Simulation summary

| crystal | symmetry | theory | remark | calculated offset of the absorption onset above the band gap [eV] | energy at which direct absorption first reaches 10 per micrometre [eV] | α_dir(589 nm) [per μm] | theoretical maximum power conversion efficiency of a 0.5 μm thick solar cell from direct absorption [%] |
|---|---|---|---|---|---|---|---|
| C10H8Cu3I3N2S | No. 2 | r2SCAN+rVV10 shifted to the HSE06 gap | - | 0.06 | 2.45 | 0.00 | 18.2 |
| FeIn2Se4 | I-4 | r2SCAN+rVV10 shifted to the HSE06 gap | - | 0.06 | 3.14 | 0.00 | 18.3 |
| K5AuSb2 | No. 166 | r2SCAN+rVV10 shifted to the HSE06 gap | - | 0.43 | 2.27 | 1.9 | 18.1 |
| Ca3GaP3 | Cmce | r2SCAN shifted to the HSE06 gap | - | 0.54 | 2.50 | 2.6 | 19.4 |
| NaGeVS3 | P21/m | r2SCAN+rVV10 shifted to the HSE06 gap | - | 0.14 | 1.31 | 16 | 28.0 |
| BaSrSi4 | No. 62 | r2SCAN shifted to the HSE06 gap | - | 0.13 | 1.75 | 19 | 29.1 |
| CsK4CuSb2 | No. 166 | r2SCAN+rVV10 shifted to the HSE06 gap | - | 0.54 | 2.38 | 0.92 | 14.7 |
| pseudo-hollandite RbCr5Se8 | - | r2SCAN shifted to the HSE06 gap | - | 0.32 | 1.40 | 29 | 21.7 |
| Np3Se5 | No. 62 | r2SCAN shifted to the HSE06 gap | - | 0.07 | 1.54 | 19 | 30.1 |
| La3SbS6 | No. 36 | r2SCAN+rVV10 shifted to the HSE06 gap | - | 0.24 | 2.34 | 0.00 | 16.0 |
| gamma-silver sulfoiodide | - | r2SCAN shifted to the HSE06 gap | - | 0.48 | 2.94 | 2.5 | 16.0 |
| Cu2SiO3 | No. 44 | r2SCAN shifted to the HSE06 gap | - | 0.24 | 4.42 | 0.00 | 8.2 |
| Cu4FeGe2S7 | No. 5 | r2SCAN shifted to the HSE06 gap | - | 0.07 | 2.09 | 12 | 24.1 |
| KScSe4 | No. 125 | r2SCAN+rVV10 shifted to the HSE06 gap | - | 1.40 | 2.40 | 0.0095 | 4.8 |
| Tl2Pb2Te3 | C2/m | r2SCAN+rVV10 shifted to the HSE06 gap | - | 0.58 | 1.79 | 53 | 17.5 |
| C6H8N4 | No. 33 | r2SCAN+rVV10 shifted to the HSE06 gap | - | 0.07 | 2.53 | 0.00 | 18.1 |
| Tl2CeAg2S4 | C2/m | r2SCAN+rVV10 shifted to the HSE06 gap | - | 0.36 | 2.33 | 1.7 | 17.7 |
| MgCd2O3 | No. 9 | r2SCAN shifted to the HSE06 gap | - | 0.04 | 2.71 | 2.0 | 21.4 |
| Na3LiRu2O6 | C2/m | r2SCAN shifted to the HSE06 gap | - | 0.05 | 2.16 | 0.00 | 18.9 |
| CrTiV2O10 | No. 115 | r2SCAN+rVV10 shifted to the HSE06 gap | - | 0.29 | 3.45 | 0.00 | 5.9 |
| Ca3Sn2 | No. 96 | r2SCAN shifted to the HSE06 gap | - | 0.33 | 0.98 | 62 | 11.2 |
| C10H18P2Pb | No. 15 | r2SCAN+rVV10 shifted to the HSE06 gap | - | 0.58 | 3.35 | 0.00 | 4.2 |
| CuNiTeO6 | P42nm | r2SCAN+U shifted to the HSE06 gap | - | 0.02 | 1.95 | 41 | 31.3 |
| NaPdUSe3 | No. 63 | r2SCAN shifted to the HSE06 gap | - | 0.32 | 0.99 | 17 | 13.2 |
| AgCd2InS4 | No. 121 | r2SCAN+rVV10 shifted to the HSE06 gap | - | 0.10 | 3.17 | 4.2 | 25.1 |
| Li4Fe3TeO12 | No. 3 | r2SCAN+U shifted to the HSE06 gap | - | 0.03 | 1.75 | 4.8 | 29.2 |
| SrRhCuH6 | No. 149 | r2SCAN shifted to the HSE06 gap | - | 1.15 | 2.45 | 0.00 | 6.7 |
| Rb2Pu3RuO12 | P2 | r2SCAN shifted to the HSE06 gap | - | 0.03 | 2.47 | 5.0 | 24.2 |
| RbKNbCl6 | No. 163 | r2SCAN+rVV10 shifted to the HSE06 gap | - | 0.09 | 4.65 | 0.00 | 8.1 |
| NaLiPr2Te4 | P2/m | r2SCAN+rVV10 shifted to the HSE06 gap | 4f levels left out | 0.98 | 2.60 | 0.00 | 6.9 |
| NiMo2Re2S8 | No. 44 | r2SCAN shifted to the HSE06 gap | - | 0.06 | 1.76 | 12 | 28.5 |
| Bi2ZrS5 | Cmcm | r2SCAN+rVV10 shifted to the HSE06 gap | - | 0.39 | 2.39 | 0.16 | 15.4 |